Q: What does HSE06+BSE give for BaCa2F6 (space group Immm)?
A: The binding energy E_bind of the lowest momentum-direct exciton is 1.197 eV, the E_opt (first bright exciton) is 7.821 eV and the refractive index at 589 nm including excitonic effects is 1.548.

Q: What does DFT-LDA give for tetragonal strontium disulfide (space group I4/mcm, No. 140) (P = 4.5 GPa)?
A: The atomic volume is 20.9 A^3/atom.

Task: estimate the DFT (PBEsol) result for monoclinic BaO₆PdS₂ (space group C2/c, No. 15).
Answer: B0 39 GPa

Q: What does DFT (r2SCAN) give for tetragonal Ta₂TiW (space group P4/mmm, No. 123)?
A: The atomic volume is 17.2 A^3/atom.

Task: estimate the DFT (r2SCAN) result for orthorhombic N₂NbTiZr₂ (space group Amm2, No. 38).
Answer: atomic volume 14.5 A^3/atom

Q: What does PBEsol+U give for Zn5STe4 (space group R3m)?
A: The calculated minimum vertical band gap is 0.721 eV.

Q: What does PBEsol+DMFT give for Pt2FePd5 (space group I4/mmm)?
A: The largest lasting magnetic moment of any d shell in the paramagnetic regime is 3.104 μB and the instantaneous d-shell moment (maximum over sites) is 3.206 μB.

Task: estimate the TPSS result for hexagonal CsSe₄TlY₂ (space group P6̄m2, No. 187) (uniaxial strain ∥ [0001]: +1%).
Answer: total energy per atom referenced to zero strain 0.540 meV per atom and longitudinal stress in uniaxial tension (+) or compression (−) 0.600 GPa